Formula  Symmetry  System  Functional  out-of-plane (c-axis) ρλ product [10⁻¹⁶ Ω m²]
LaIr3Pt2  No. 191  on the lattice of LaIr3Ni2  DFT-r2SCAN  9.127
ScSi2  I41/amd  on the lattice of YSi2  DFT-PBEsol  9.813